DFT (r2SCAN) gives IrPt₇Si₈ (space group Pm, no. 6) ((100) biaxial strain, ε = -3%) an electronic DOS in a window of about ±0.4 eV centered on the Fermi energy of 0.229 states/eV per atom, a strain energy per atom of 31.21 meV/atom and an average in-plane stress (tensile positive) of -11.48 GPa.